Simulation summary

r²SCAN run on TiRhIrAl [F-43m, No. 216] finished: imaginary part of the dielectric constant due to interband transitions at 0.5 eV = 43, imaginary part of the dielectric constant due to interband transitions at 0.75 eV = 31, imaginary part of the dielectric constant due to interband transitions at 1 eV = 19, imaginary part of the dielectric constant due to interband transitions at 1.25 eV = 11, imaginary part of the dielectric constant due to interband transitions at 1.5 eV = 13, imaginary part of the dielectric constant due to interband transitions at 2 eV = 21
r²SCAN run on BaSrPd2In4 [Amm2] finished: imaginary part of the dielectric constant due to interband transitions at 0.5 eV = 51, imaginary part of the dielectric constant due to interband transitions at 0.75 eV = 36, imaginary part of the dielectric constant due to interband transitions at 1 eV = 34, imaginary part of the dielectric constant due to interband transitions at 1.25 eV = 26, imaginary part of the dielectric constant due to interband transitions at 1.5 eV = 17, imaginary part of the dielectric constant due to interband transitions at 2 eV = 16